Simulation summary

Q: What does optB86b-vdW on r2SCAN geometries give for vacancy-mediated migration of Mn in Mo3Al (space group Pm-3n, No. 223) (on the Mo sublattice, in a pair with one Mo vacancy) (remark: the same calculation in r2SCAN missed its lab check; an upper bound)?
A: The Q at fixed vacancy concentration is 2.85 eV.